DFT results

When Y2Ag2In3 [C2/m] is calculated with DFT-r2SCAN, the elastic constant (C46) is -0.9 GPa.
When BaAg2TeSe4 [I222] is calculated with r²SCAN+rVV10, the reflectance (450 nm) is 31 %, the reflectance (550 nm) is 32 %, the reflectance (633 nm) is 38 % and the reflectance (650 nm) is 39 %.
We ran DFT-r2SCAN on Y3Ir3Si2 [Pnma] and found that its field gradient Vzz (Si) is 1.91 ×10²¹ V/m² and its field gradient's asymmetry (Si) is 0.93.
We ran r²SCAN shifted to the HSE06 gap on TaSeO5 [P1] and found that its refractive index at 589 nm (at 33° from c) is 1.85, its refractive index at 589 nm (at 22° from a) is 1.91 and its refractive index at 589 nm (at 63° from c) is 1.97.
When VMoPd4 [Pmmm] is calculated with DFT-r2SCAN, the states at the Fermi level is 0.64 per eV per atom.
When Ti6ZnC [R-3] is calculated with DFT-r2SCAN, the states at the Fermi level is 0.86 per eV per atom.
When SrIn2Ga2 [I4/mmm] is calculated with DFT-r2SCAN, the quadrupole coupling size (In) is 176 MHz, the highest NQR line (In) is 29.3 MHz, the field gradient Vzz (Ga) is -2.24 ×10²¹ V/m², the field gradient's asymmetry (Ga) is 0.00, the quadrupole coupling size (Ga) is 9.26 MHz and the highest NQR line (Ga) is 4.63 MHz.
When Zn2Cr2O7 [Cm] is calculated with r²SCAN+U, the mean Bader basin volume (Zn) is 9.6 Å³, the mean Bader basin volume (Cr) is 7.3 Å³ and the mean Bader basin volume (O) is 14.1 Å³.
We ran DFT-r2SCAN on InHfS2 [R3m] and found that its nearest neighbours (Hf–S) is 2.54 Å and its nearest neighbours (In–S) is 3.43 Å.
We ran r²SCAN+rVV10 shifted to the HSE06 gap on HgGeI4 [C2/m] and found that its refractive index at 589 nm (nearly perpendicular to the bc plane) is 3.02, its refractive index at 589 nm (along b) is 3.10 and its refractive index at 589 nm (at 6° from c) is 3.16.
We ran r²SCAN+rVV10 on CePtSb [F-43m] and found that its magnetisation is 0.15 T.
We ran DFT-r2SCAN on Ba3Sr2Pd2 [C2/m] and found that its energy of formation is -0.37 eV/atom.
When CaYIr [F-43m] is calculated with DFT-r2SCAN, the energy of formation is -0.53 eV/atom.
When CsRbTiF6 [P312] is calculated with DFT-r2SCAN, the hole mass (along c) is 49 m_e.
We ran DFT-r2SCAN on Y2CoRhC [P4/mmm] and found that its elastic constant (C11) is 229 GPa, its elastic constant (C12) is 58.7 GPa, its elastic constant (C13) is 48.8 GPa, its elastic constant (C33) is 341 GPa, its elastic constant (C44) is 36.2 GPa and its elastic constant (C66) is 49.3 GPa.
When FePd4PtP [P4/mmm] is calculated with DFT-r2SCAN, the resistivity times mean free path along worst axis is 46.1 ×10⁻¹⁶ Ω m².